DFT results

* monoclinic ZnSnAsP [Cc, #9]: r2SCAN (remark: signs depend on the cell's orientation) piezoelectric coefficient d31 0.6 pC/N, piezoelectric coefficient d32 -0.5 pC/N, piezoelectric coefficient d33 0.0 pC/N, piezoelectric coefficient d35 -0.2 pC/N
* tetragonal AgCu2TaS4 [P-42m, #111]: r2SCAN (remark: signs depend on the cell's orientation) piezoelectric coefficient d14 -3.8 pC/N, piezoelectric coefficient d36 -4.7 pC/N
* tetragonal MgZnSn2As4 [I-4, #82]: r²SCAN+rVV10 and r²SCAN (remark: signs depend on the cell's orientation) piezoelectric coefficient d14 0.6 pC/N, piezoelectric coefficient d15 0.4 pC/N, piezoelectric coefficient d31 0.0 pC/N, piezoelectric coefficient d36 -0.6 pC/N
* triclinic Ba2Se3S [P1, #1]: r²SCAN+rVV10 and r²SCAN (remark: signs depend on the cell's orientation) piezoelectric coefficient d21 0.2 pC/N, piezoelectric coefficient d22 1.4 pC/N, piezoelectric coefficient d23 -0.6 pC/N, piezoelectric coefficient d24 3.6 pC/N, piezoelectric coefficient d25 1.0 pC/N, piezoelectric coefficient d26 -3.0 pC/N
* layered perovskite Ca3Ti2O7: r2SCAN (remark: signs depend on the cell's orientation) piezoelectric coefficient d15 -0.5 pC/N, piezoelectric coefficient d24 41.7 pC/N, piezoelectric coefficient d31 -14.8 pC/N, piezoelectric coefficient d32 5.7 pC/N, piezoelectric coefficient d33 25.0 pC/N
* eulytine (Bi4Si3O12): r2SCAN (remark: signs depend on the cell's orientation) piezoelectric coefficient d14 -1.7 pC/N
* AgMg3(CO3)4 [C2]: r²SCAN and HSE06 (remark: signs depend on the cell's orientation) piezoelectric coefficient d14 0.2 pC/N, piezoelectric coefficient d16 1.1 pC/N, piezoelectric coefficient d21 0.5 pC/N, piezoelectric coefficient d22 0.3 pC/N, piezoelectric coefficient d23 1.0 pC/N, piezoelectric coefficient d25 -0.3 pC/N
* triclinic La3Y5O12 [P1, #1]: r2SCAN (remark: signs depend on the cell's orientation) piezoelectric coefficient d21 -0.1 pC/N, piezoelectric coefficient d22 -0.4 pC/N, piezoelectric coefficient d23 0.7 pC/N, piezoelectric coefficient d24 0.2 pC/N, piezoelectric coefficient d25 0.3 pC/N, piezoelectric coefficient d26 0.9 pC/N